formula; system; functional; remark; result
(0001)-oriented α-Al2O3 with its surface hydroxylated to 15.3 bridging OH per nm²; "surface O atom (bonded to H and 2 Al, and to Al of the adsorbate; level with the adsorbate-free surface's top heavy atom; one of 2 alike) beside the adsorbed product of the step O-H* + Al(OiPr)3 → O-Al(OiPr)2* + iPrOH, coverage 0.73 per nm²"; PBEsol ΔSCF on r2SCAN+rVV10 geometries; "its lab check passed, but had no case like this; the product may have lower forms"; "core-level O 1s binding energy (from the vacuum level of the adsorbate-free surface, calibrated to one measured line) 536.29 eV; core-level O 1s binding-energy shift (relative to the substrate's own line) 1.95 eV"
clean a-HfO2 slab; "surface O atom (bonded to H and 2 Hf; donating an H bond to S; 0.4 Å below the adsorbate-free surface's top heavy atom) beside reacted H2S (split into SH (on Hf) and H (on O)), coverage 0.84 per nm²"; r2SCAN ΔSCF on r2SCAN+rVV10 geometries; "its lab check passed, but had no case like this; one small patch, and a learned potential made the glass; other products may be lower"; "core-level O 1s binding energy (from the vacuum level of the adsorbate-free surface, calibrated to one measured line) 536.97 eV; core-level O 1s binding-energy shift (relative to the substrate's own line) 1.36 eV; initial-state part of the O 1s shift (relative to the substrate's own line) 0.38 eV; final-state (screening) part of the O 1s shift (relative to the substrate's own line) 0.98 eV"
clean W(110); "O atom (in C5H7O2; bonded to C, and to 2 W of the surface) of the adsorbed product of the step Cu(acac)2 → Cu(acac)* + acac*, coverage 0.88 per nm²"; PBEsol ΔSCF on r2SCAN+rVV10 geometries; "its lab check passed, but had no case like this; the product may have lower forms"; core-level O 1s binding energy (from the Fermi level, calibrated to one measured line) 531.85 eV
amorphous Al2O3 film with TiN(001) top and bottom electrodes and 5.2 × 10¹⁴ cm⁻² of extra oxygen; "added O atom (bonded to 6 Ti at 2.17 to 2.21 Å; 4.3 Å into the electrode from the electrode's outer plane) at O on N's site (4.3 Å into the electrode from the electrode's outer plane) in a stack"; LAK ΔSCF on r2SCAN geometries; "atoms' shifts narrowly missed their lab check; one small model of the interface; the stack has a lower, rebuilt form"; core-level O 1s binding energy (from the Fermi level, calibrated to one measured line) 531.57 eV
hydroxylated wurtzite ZnO(0001) surface with 5.6 OH per nm² in bridge sites; "surface O atom (bonded to Zn, and to C of the adsorbate; accepting an H bond from O; 0.6 Å above the adsorbate-free surface's top heavy atom) beside intact adsorbed CO2, coverage 0.92 per nm²"; r2SCAN ΔSCF on r2SCAN+rVV10 geometries; "the slab has an unscreened polarization field; the slab's own field lowers the top's lines by roughly 0.2 eV against the substrate's; a bond of the surface opens"; "core-level O 1s binding energy (from the vacuum level of the adsorbate-free surface, calibrated to one measured line) 534.61 eV; core-level O 1s binding-energy shift (relative to the substrate's own line) 1.34 eV; initial-state part of the O 1s shift (relative to the substrate's own line) 0.18 eV"
hydroxylated anatase TiO2(001), with 4.7 terminal OH per nm²; "surface O atom (bonded to Ti, and to Ti of the adsorbate; accepting an H bond from O; 0.1 Å above the adsorbate-free surface's top heavy atom) beside the adsorbed product of the step O-H* + Ti(C5Me5)(OMe)3 → O-Ti(C5Me5)(OMe)2* + MeOH, coverage 0.78 per nm²"; r2SCAN ΔSCF on r2SCAN+rVV10 geometries; "its lab check passed, but had no case like this; the real surface's full reconstruction is left out; the product may have lower forms"; "core-level O 1s binding energy (from the vacuum level of the adsorbate-free surface, calibrated to one measured line) 535.64 eV; core-level O 1s binding-energy shift (relative to the substrate's own line) -0.01 eV; initial-state part of the O 1s shift (relative to the substrate's own line) -0.24 eV; final-state (screening) part of the O 1s shift (relative to the substrate's own line) 0.23 eV"
hydroxyl-terminated hexagonal La2O3(0001) with a surface OH density of 10.0 nm⁻²; "surface O atom (bonded to H and 2 La, and to Al of the adsorbate; donating an H bond to O; 0.2 Å above the adsorbate-free surface's top heavy atom) beside the adsorbed product of the step O-AlEt2* + H2O → O-AlEt(OH)* + C2H6 (earlier: AlEt3 monomer binds at O-H and loses Et as C2H6), coverage 0.83 per nm²"; r2SCAN ΔSCF on r2SCAN+rVV10 geometries; "its lab check passed, but had no case like this; one of several forms of this termination; the surface is metastable, as it has a lower form; the product may have lower forms; a little less sure, as it converged slowly"; core-level O 1s binding energy (from the vacuum level of the adsorbate-free surface, calibrated to one measured line) 535.32 eV
β-Si3N4(0001) (6.0 NH2/nm², 6.0 NH/nm²); "O atom (in a molecule with no bond to the surface; bonded to C and Hf; O-C 1.43 Å, O-Hf 1.94 Å; one of 3 alike) of intact adsorbed Hf(OtBu)4, coverage 0.67 per nm²"; HSE06 ΔSCF on r2SCAN+rVV10 geometries; its lab check passed, but had no case like this; core-level O 1s binding energy (from the vacuum level of the adsorbate-free surface, calibrated to one measured line) 535.63 eV
clean Ir(111); "O atom (in C2CoNO3; bonded to C; O-C 1.17 Å) of reacted Co(CO)3(NO) (split into C2CoNO3 (on Ir) and CO (on Ir)), coverage 0.98 per nm²"; RPBE ΔSCF on r2SCAN+rVV10 geometries; "its lab check passed, but had no case like this; other products may be lower"; core-level O 1s binding energy (from the Fermi level, calibrated to one measured line) 530.96 eV
clean Pt(111); O atom (bonded to O, and to 2 Pt of the surface) of intact adsorbed O2, coverage 0.94 per nm²; RPBE ΔSCF on r2SCAN+rVV10 geometries; -; core-level O 1s binding energy (from the Fermi level, calibrated to one measured line) 531.43 eV
amorphous SiO2 surface at a coverage of 4.1 OH per nm²; "O atom (in C2H7O3Si; bonded to C and Si) of the adsorbed product of the step O-Si(OMe)3* + H2O → O-Si(OH)(OMe)2* + MeOH (earlier: Si(OMe)4 binds at O-H and loses OMe as MeOH), coverage 0.69 per nm²"; HSE06 ΔSCF on r2SCAN+rVV10 geometries; "its lab check passed, but had no case like this; one small patch, and a learned potential made the glass; the surface is metastable, as it has a lower form; the product may have lower forms"; "core-level O 1s binding energy (from the vacuum level of the adsorbate-free surface, calibrated to one measured line) 538.01 eV; core-level O 1s binding-energy shift (relative to the substrate's own line) -0.16 eV"
hydroxylated m-ZrO2(-111) at a bridging OH coverage of 4.5 nm⁻²; O atom (bonded to C, and to Zr of the surface) of intact adsorbed RuCpEt(CO)2, coverage 0.75 per nm²; HSE06 ΔSCF on r2SCAN+rVV10 geometries; its lab check passed, but had no case like this; "core-level O 1s binding energy (from the vacuum level of the adsorbate-free surface, calibrated to one measured line) 538.58 eV; core-level O 1s binding-energy shift (relative to the substrate's own line) 3.95 eV"
Mo(110), with half a layer of O in threefold hollows (2×1); "surface O atom (bonded to 3 Mo, and to Ti of the adsorbate; 0.1 Å above the adsorbate-free surface's top heavy atom; one of 2 alike) beside reacted Ti(OiPr)4 (split into C9H21O3Ti (on Mo and O) and C3H7O (on Mo)), coverage 0.55 per nm²"; PBEsol ΔSCF on r2SCAN+rVV10 geometries; "its lab check passed, but had no case like this; other products may be lower"; core-level O 1s binding energy (from the Fermi level, calibrated to one measured line) 530.83 eV
clean Si-Co-Si trilayer-terminated CoSi2(111); "O atom (in Cl2MoO; bonded to Mo, and to Si and Co of the surface) of reacted MoOCl4 (split into Cl2MoO (on Co and Si), Cl (on Si) and Cl (on Co and Si)), coverage 0.91 per nm²"; RPBE ΔSCF on r2SCAN+rVV10 geometries; "its lab check passed, but had no case like this; other products may be lower"; core-level O 1s binding energy (from the Fermi level, calibrated to one measured line) 530.53 eV
sandwich of m-phase HfO2(010) between tungsten (110) slabs (oxygen content raised by 5.6 atoms per nm²); "O atom (bonded to 3 Hf at 2.04 to 2.09 Å; 3.0 Å from the defect's centre; 4.4 Å into the monoclinic HfO2(010) from the electrode's outer plane) at Si on Hf's site (2.0 Å into the monoclinic HfO2(010) from the electrode's outer plane) in a stack"; LAK ΔSCF on r2SCAN geometries; "atoms' shifts narrowly missed their lab check; one small model of the interface; includes a wider rearrangement of the stack; the oxide's binding energies are probably too high"; core-level O 1s binding energy (from the Fermi level, calibrated to one measured line) 530.72 eV
a-Si2N2O carrying 1.7 NH2, 3.4 OH and 3.4 NH groups per square nanometre; O atom (bonded to Si of the surface) of reacted O2 (split into O (on N) and O (on Si)), coverage 0.85 per nm²; PBEsol ΔSCF on r2SCAN+rVV10 geometries; "its lab check passed, but had no case like this; one small patch, and a learned potential made the glass; the surface is metastable, as it has a lower form; other products may be lower; less sure, as electrons probably drifted into a level that the hole pulls down"; "core-level O 1s binding energy (from the vacuum level of the adsorbate-free surface, calibrated to one measured line) 534.61 eV; core-level O 1s binding-energy shift (relative to the substrate's own line) -1.74 eV"
rutile SnO2(110) hydroxylated to 4.7 terminal OH and 4.7 bridging OH per nm²; "surface O atom (bonded to H and Sn, and to Ga of the adsorbate; donating an H bond to O; 0.1 Å above the adsorbate-free surface's top heavy atom) beside the adsorbed product of the step O-GaMe2* + H2O → O-GaMe(OH)* + CH4 (earlier: GaMe3 binds at O-H and loses Me as CH4), coverage 0.78 per nm²"; HSE06 ΔSCF on r2SCAN+rVV10 geometries; "its lab check passed, but had no case like this; the product may have lower forms"; "core-level O 1s binding energy (from the vacuum level of the adsorbate-free surface, calibrated to one measured line) 537.52 eV; core-level O 1s binding-energy shift (relative to the substrate's own line) 1.48 eV"
clean Cu(111); "O atom (bonded to C and Si; one of 2 alike) of intact adsorbed SiPh(OMe)3, coverage 0.67 per nm²"; PBEsol ΔSCF on r2SCAN+rVV10 geometries; "its lab check passed, but had no case like this; the hole is probably overscreened in this small cell; a charge-transfer final state, so the main line may lie higher"; core-level O 1s binding energy (from the Fermi level, calibrated to one measured line) 533.12 eV
clean (10-10) surface of GaN; "O atom (in C6O5W; bonded to C; 5.1 Å above the adsorbate-free surface's top heavy atom; one of 2 alike) of reacted W(CO)6 (split into C6O5W (on Ga and N) and O (on Ga)), coverage 1.01 per nm²"; HSE06 ΔSCF on r2SCAN+rVV10 geometries; "its lab check passed, but had no case like this; other products may be lower"; core-level O 1s binding energy (from the vacuum level of the adsorbate-free surface, calibrated to one measured line) 537.94 eV
clean Ta(110); O atom (bonded to 3 Ta of the surface) of reacted N2O (split into N2 (on Ta) and O (on Ta)), coverage 0.81 per nm²; r2SCAN ΔSCF on r2SCAN+rVV10 geometries; other products may be lower; core-level O 1s binding energy (from the Fermi level, calibrated to one measured line) 530.67 eV
amorphous InGaZnO4 with 6.9 OH per nm²; "O atom (in C6H17HfN2O; bonded to H and Hf) of the adsorbed product of the step O-Hf(NEtMe)3* + H2O → O-Hf(NEtMe)2(OH)* + HNEtMe (earlier: Hf(NEtMe)4 binds at O-H and loses NEtMe as HNEtMe), coverage 0.86 per nm²"; r2SCAN ΔSCF on r2SCAN+rVV10 geometries; "its lab check passed, but had no case like this; one small patch, and a learned potential made the glass; the surface is metastable, as it has a lower form; the product may have lower forms"; "core-level O 1s binding energy (from the vacuum level of the adsorbate-free surface, calibrated to one measured line) 535.91 eV; core-level O 1s binding-energy shift (relative to the substrate's own line) 1.37 eV; initial-state part of the O 1s shift (relative to the substrate's own line) -0.10 eV; final-state (screening) part of the O 1s shift (relative to the substrate's own line) 1.47 eV"
surface-hydroxylated bixbyite-structured Y2O3(111) bearing 3.1 bridge-bonded OH per nm²; "O atom (in CH3O3S; bonded to S, and to Y of the surface; one of 3 alike) of the adsorbed product of the step OH* + MeSO3H → O3SMe* + H2O, coverage 0.52 per nm²"; r2SCAN ΔSCF on r2SCAN+rVV10 geometries; "its lab check passed, but had no case like this; the product may have lower forms"; "core-level O 1s binding energy (from the vacuum level of the adsorbate-free surface, calibrated to one measured line) 536.76 eV; core-level O 1s binding-energy shift (relative to the substrate's own line) 3.86 eV; initial-state part of the O 1s shift (relative to the substrate's own line) 2.44 eV; final-state (screening) part of the O 1s shift (relative to the substrate's own line) 1.42 eV"